Simulation summary

## amorphous In-Ga-Zn oxide (In:Ga:Zn = 3:1:2), O atom (of a hydroxyl; neighbours Zn at 1.97 Å (which has 5 O), In at 2.31 Å (5 O), In at 2.34 Å (5 O); H at 0.998 Å; 1.0 Å from the defect) at interstitial H (charge +1; as a hydroxyl; nearest metals Zn at 2.3 Å, Zn at 2.3 Å, In at 2.6 Å, In at 2.9 Å and In at 3.0 Å)
r²SCAN results
remark: such values missed their lab check; a learned potential made the glass; the sign means little, as η is near 1
quadrupole coupling C_Q of ¹⁷O: 4.77 MHz
field-gradient asymmetry η: 0.87

## α-AlF3(11-20), reaction AlH2* + F* + H2(g) → AlH3* + HF(g) at a top Al atom (originally bonded to 5 F), 1.39 nm² cell
HSE06-D3(BJ)//r²SCAN+rVV10 results
remark: not checked against measurements; a state may be metastable
reaction energy of the ligand's uptake: 2.06 eV

## CaZrO3 crystallized in a perovskite lattice, (111) epilayer with +2% biaxial strain, sp. gr. P21/c, pseudocubic a ≤ b ≤ c
r²SCAN+rVV10 results
remark: not checked against measurements
lattice constant a: 4.013 Å
lattice constant b: 4.013 Å
lattice constant c: 4.049 Å
volume per formula unit: 65.12 Å³
mean bond angle at the anions that join octahedra: 145.5 degrees
largest deviation of a cell angle from 90°: 1.9 degrees

## free-standing (011) slab of monoclinic (P21/c) ZrO2 with 7 cation layers, clean slab
r²SCAN+rVV10 results
remark: the same calculation in HSE06 missed its lab check; the k-mesh can miss a band edge
ionisation energy (from the bulk band edge, face with the higher vacuum level): 6.68 eV
ionisation energy (from the bulk band edge, face with the lower vacuum level): 6.29 eV

## Pca2₁ Hf0.5Zr0.5O2 with 6.25% Ge on the cation sites, (001) epitaxial film, biaxial strain of 0%, alloy modelled by one Hf15Zr15Ge2O64 SQS, spatially uniform switching via a tetragonal structure
LDA results
remark: not checked against measurements; the tetragonal structure is distorted
switching barrier: 36.6 meV per formula unit
energy of the reversed state relative to the start, with the dopants left in place: 9.3 meV per formula unit
spontaneous polarization (half the charge switched along c): 49.1 μC/cm²

## beryllium–iodine neutral-atom pair in isolation, lowest-lying state found, taken as positive with the positive pole at I
scalar-relativistic r²SCAN results
dipole moment (0.45 Å apart): 3.75 D
dipole moment (0.5 Å apart): 3.74 D
dipole moment (0.6 Å apart): 3.23 D
dipole moment (0.7 Å apart): -0.56 D
dipole moment (0.8 Å apart): 0.49 D
dipole moment (0.9 Å apart): 1.68 D

## Si(100) 2×1 with both atoms of every dimer bearing one H, etch step Cl2(g) → Cl (on its neighbour Si) + Cl (on the site's own Si), with the surface's Si-Si (the named bond) parted (the first reaction of Cl2 near the Si-Si dimer bond of (*Si)2(*SiH)SiH), 1.18 nm² surface cell
transition-state theory on rev-vdW-DF2//r²SCAN+rVV10 results
remark: r2SCAN+rVV10 missed its lab check on barriers; another bond may react more easily
log10 of the rate of crossing the barrier in s⁻¹ (from the gas at 1 Torr, per free site, 25 °C): 2.4
log10 of the rate of crossing the barrier in s⁻¹ (from the gas at 1 Torr, per free site, 250 °C): 2.6
log10 of the rate of crossing the barrier in s⁻¹ (from the gas at 1 Torr, per free site, 600 °C): 2.9
log10 of the rate constant of crossing the barrier in s⁻¹ (from the adsorbed state, 25 °C): 9.1
log10 of the rate constant of crossing the barrier in s⁻¹ (from the adsorbed state, 250 °C): 10.3

## CdTe (No. 216), tensile axis ∥ [100], all other σij = 0
r²SCAN results
remark: past the first instability in r2SCAN
true tensile stress (at 32.5% tensile strain): 11.5 GPa
true tensile stress (at 35% tensile strain): 12.2 GPa
true tensile stress (at 37.5% tensile strain): 12.8 GPa
true tensile stress (at 40% tensile strain): 13.2 GPa
true tensile stress (at 42.5% tensile strain): 13.4 GPa
true tensile stress (at 45% tensile strain): 13.3 GPa

## antipolar orthorhombic (Pbca) Hf0.5Zr0.5O2, clamped to the polar phase's (001) plane at 0% biaxial strain, in its own lowest orientation, one quasi-random Hf16Zr16O64 cell
r²SCAN+rVV10 results
remark: not checked against measurements
energy relative to the polar Pca21 film: -15.9 meV per formula unit

## a-Si3N4 with 4.3 NH2/nm² and 4.3 NH/nm², reaction [C5H8O2]H* + RuO4 → [C5H8O2]ORuO2(OH)* at a full inhibitor layer of pivalic acid (bound by tBuCOOH + NH2* → C5H9O2* + NH3; 3.4 per nm²), 1.16 nm² surface unit cell, gas-phase pressure of 10 Pa
transition-state theory on r²SCAN+rVV10 results
remark: not checked against measurements; an unconfirmed saddle; its edge-sharing tetrahedra may be unusually reactive; one patch of a glass that a learned potential made; the slab has a lower form; with estimated vibrations
log10 of the reverse rate constant in s⁻¹ (250 °C): -5.8
log10 of the reaction probability per collision (250 °C): -12.1

## alpha-LuAlB4, r2SCAN-relaxed structure, c < a < b
r²SCAN results
product ρλ of resistivity and mean free path (constant mean free path, along a): 32.5 ×10⁻¹⁶ Ω m²
product ρλ of resistivity and mean free path (constant mean free path, along b): 32.9 ×10⁻¹⁶ Ω m²
product ρλ of resistivity and mean free path (constant mean free path, along c): 13.6 ×10⁻¹⁶ Ω m²
product ρλ of resistivity and mean free path (constant mean free path, from the conductivity's mean over directions): 22.2 ×10⁻¹⁶ Ω m²

## Y3Ir (No. 62), r2SCAN-relaxed structure, c < a < b
r²SCAN + SOC results
product ρλ of resistivity and mean free path (constant mean free path, along a): 74.1 ×10⁻¹⁶ Ω m²
product ρλ of resistivity and mean free path (constant mean free path, along b): 71.8 ×10⁻¹⁶ Ω m²
product ρλ of resistivity and mean free path (constant mean free path, along c): 64.2 ×10⁻¹⁶ Ω m²
product ρλ of resistivity and mean free path (constant mean free path, from the conductivity's mean over directions): 69.8 ×10⁻¹⁶ Ω m²

## 4H-SiC(0001) with a full monolayer of hydrogen atop the surface silicon atoms, C atom (in C3H9Si; bonded to 3 H and Si; one of 3 alike) of the adsorbed product of the step Si-H* + SiMe3(NMe2) → Si-SiMe3* + HNMe2, at a coverage of 1.02/nm²
r²SCAN on r²SCAN+rVV10 geometries results
remark: the product may have lower forms
Bader charge of C (ground state): -0.72 e
Bader charge of C (with the core hole, counting its charge): -1.40 e
adsorbate's gain of Bader electrons with the core hole (which overstates the charge transfer): 0.36

## the gas-phase dissociative electron attachment e⁻ + Ga(vinyl) → Ga + C2H3⁻
B2GP-PLYP-D3(BJ)//ωB97X-D3(BJ) results
remark: not checked against measurements
thermochemical threshold energy at 0 K: 2.48 eV

## gas-phase dissociation YCp3⁺ → YCp2⁺ + Cp
ωB97M-V//ωB97X-D3(BJ) results
remark: not checked against measurements
dissociation energy at 0 K: 1.67 eV

## hydrogen adatom on a single layer of MoSi2N4 in vacuum, with no substrate
HSE results
remark: depends on the cell's size; not checked against measurements
formation energy when neutral (from H2 gas): 1.83 eV

## single Co adatom on one pseudomorphic layer of Ag grown on Mo(110)
transition-state theory on r²SCAN+rVV10 results
remark: not checked against measurements; the clean slab's structure differs between functionals; the added element's arrangement is assumed
rate per path of hopping in the easiest direction (25 °C): 3.7e+07 s⁻¹
rate per path of hopping in the easiest direction (100 °C): 3.4e+08 s⁻¹
rate per path of hopping in the easiest direction (250 °C): 4.4e+09 s⁻¹
rate per path of hopping in the easiest direction (400 °C): 1.8e+10 s⁻¹

## amorphous HfO2 with 6.7 OH per 100 Å² of surface, reaction O-H* + MoO2Cl2 → O-MoO2Cl* + HCl at a full inhibitor layer of trimethoxy(propyl)silane (bound by Si(nPr)(OMe)3 + H* → SiC5H13O2* + CH4O; 2.5 per nm²), less one molecule per cell,, 1.19 nm² supercell
optB88-vdW//r²SCAN+rVV10 results
remark: not checked against measurements; one patch of a glass that a learned potential made
reaction energy (from the separated reactants to the adsorbed products): -1.21 eV

## the gas-phase dissociative electron attachment e⁻ + AlH(CF3) → AlH⁻ + CF3
r²SCAN-D4//ωB97X-D3(BJ) results
remark: not checked against measurements
thermochemical threshold energy at 0 K: 1.57 eV

## GaN (P63mc), basal 30° Shockley partial, Burgers vector 1/3⟨1-100⟩, line along ⟨11-20⟩, glide plane (0001), core structure: Ga core: glide set, with its core atoms paired along the line; N core: glide set, unreconstructed, dipole array with cores 15 Å apart
r²SCAN results
remark: not checked against measurements; the cell has little or no gap, so it may not be converged
smallest bond angle (at the Ga core): 89 degrees
largest bond angle (at the Ga core): 126 degrees

## CH3NC(CH3)NCO adsorbed on Cu(111)
rev-vdW-DF2 results
remark: this method missed its lab check
adsorption energy (negative if bound): -1.22 eV
formation energy (against CH4(g), NH3(g), H2O(g) and H2(g)): 5.34 eV

## gas-phase dissociation AlH2(NEtMe2) → AlH2 + NEtMe2
PBE0-D3(BJ)//ωB97X-D3(BJ) results
remark: not checked against measurements
bond dissociation energy at 0 K: 1.19 eV

## bare TiN(100), MoOCl4 adsorbed on a full inhibitor layer of aniline (bound by aniline → C6H6N* + ½ H2; 4.5 per nm²), 1.78 nm² cell, gas at 10 Pa
transition-state theory on rev-vdW-DF2//r²SCAN+rVV10 results
remark: not checked against measurements; its electronic state is in doubt; the adsorbed precursor is ionized, so this holds only at about one per cell; with estimated vibrations
log10 of the equilibrium fractional coverage by the intact molecule, ignoring reactions (400 °C): -5.1

## Cp adsorbed on Al/Ni-terminated NiAl(110) precovered with 0.6 Ni(Cp) per nm², surface cell area 1.64 nm²
rev-vdW-DF2 results
net Bader charge on the adsorbate: -0.92 e
work function change on adsorption: -0.32 eV
highest harmonic wavenumber of the adsorbate: 3100 cm-1

## Si–H bond-breaking reaction of the model silicon cluster SiH(SiH3)2-H with HF2⁻ in water, associative pathway, 4 additional explicit waters, etchant concentration 1 mol/L
DLPNO-CCSD(T)/CBS//B3LYP-D4 plus ωB97M-V/SMD solvation results
remark: this method missed its lab check
Gibbs energy barrier at 25 °C (largest rise from the reactants or any minimum reached first): 92.3 kJ/mol
log10 of the Eyring rate per bond in s⁻¹ (25 °C, 1 mol/L of etchant): -3.4

## oxygen–gallium neutral-atom pair in isolation, lowest-energy state found, classical scattering from the repulsive branch, as a function of c.m. collision energy
scalar-relativistic MP2 results
remark: not checked against measurements; less sure, as one determinant describes the pair poorly
momentum-transfer cross section (at 3000 eV): 0.288 Å²

## the reaction Al(C2H5)3* → Al(C2H5)2* + C2H5* on Al/Sc-terminated Al3Sc(111) precovered with 16.4 Al per nm², 1.16 nm² cell
harmonic transition-state theory on RPBE//rev-vdW-DF2 results
remark: may be too fast, as any rise to the separated fragments isn't counted
log10 of the reaction probability per collision from the gas (300 °C): -5.2

## Ti/1T-HfS2 monolayer (single adatom)
r²SCAN+rVV10 results
remark: may depend on the cell and k-mesh
distance to the nearest S atom (at the easiest hop's saddle): 2.35 Å
height above the clean surface's outermost atom (at the easiest hop's saddle): 1.22 Å
Bader charge (at the easiest hop's saddle): 1.21 e
magnitude of its Hirshfeld spin moment (at the easiest hop's saddle): 2.06 μB

## TiAl3 (No. 139), In dissolved, rich limits from the elemental reference phases or the onset of spontaneous vacancy formation, neglecting secondary compound phases
RPBE on r²SCAN geometries results
remark: the same calculation in r2SCAN missed its lab check; this route is in doubt
equilibrium activation energy of diffusion by Al vacancies, from its most stable site (Ti-rich): 2.40 eV
equilibrium activation energy of diffusion by Al vacancies, from its most stable site (Al-rich): 2.92 eV

## chd adsorbed on Si/Ti-terminated C54-TiSi2(131) (axes a < b < c), chd: 1,3-cyclohexadiene
detailed balance with unit sticking on optB88-vdW//rev-vdW-DF2 results
remark: the same calculation in rev-vdW-DF2 missed its lab check on binding energies
log10 of the desorption rate constant in s⁻¹ (200 °C): -0.8
log10 of the desorption rate constant in s⁻¹ (300 °C): 2.5
log10 of the desorption rate constant in s⁻¹ (400 °C): 4.7

## Ru(CH2CHCHCH2)(CO)3/H2O thermal ALD process for Ru on Ru(0001), doses: 10 Pa for 2 s then 100 Pa for 10 s, with 5 s purges
a mean-field microkinetic model on r²SCAN+rVV10//rev-vdW-DF2 (worse than guessing on published processes) results
remark: this model missed its lab check; the precursor already loosens a ligand as it lands; the model has no sink for the precursor's carbon, so any that stays limits growth
lowest temperature of the ALD window (scanned from 50 to 400 °C): 350 °C

## Ga2O3 (amorphous), metal atom (of those within 4 Å) whose 1s level changes most at interstitial H (charge +1)
LAK ΔSCF on r²SCAN geometries results
remark: not checked against measurements; a learned potential made the glass; without the cell's charged background, about 0.2 eV higher per unit of positive charge; some sites include a lasting rearrangement of the glass
core-level Ga 2p binding-energy shift (relative to its element's mean in the defect-free film, mean over 16 sites where that is Ga): 0.28 eV
core-level Ga 2p binding-energy shift (relative to its element's mean in the defect-free film, lowest of 16 sites where that is Ga): -0.39 eV
core-level Ga 2p binding-energy shift (relative to its element's mean in the defect-free film, highest of 16 sites where that is Ga): 0.70 eV
core-level Ga 2p binding-energy shift (relative to its element's mean in the defect-free film, mean over the 5 sites where it's bonded to 4 O): 0.48 eV
core-level Ga 2p binding-energy shift (relative to its element's mean in the defect-free film, mean over the 10 sites where it's bonded to 5 O): 0.25 eV